ScZr$_2$Co$_2$ (space group P4/mbm, tetragonal) | r2SCAN | shear modulus: 25.9 GPa | Young's modulus: 71.9 GPa | Poisson's ratio: 0.39 | density ρ: 6.46 g/cc | modulus of hydrostatic compression: 107 GPa | universal anisotropy factor A$_U$: 1.9
HgCdF2 (space group R-3m) | r²SCAN+rVV10 | heat of formation: -1.71 eV per atom